At the BLYP level, the (311) Rh surface (11.4 Å film) shows a work function of 4.39 eV. Experimentally, Rh (fcc, Fm-3m) has a work function of 4.98 eV (298 K).